[r2SCAN meta-GGA] CoSi (space group P2₁3), one N atom captured by the Si monovacancy, N coordinated by 3 Co: shortest N-Co distance = 1.85 Å, distance of N from the nearest ideal Si site (a vacated one) = 0.58 Å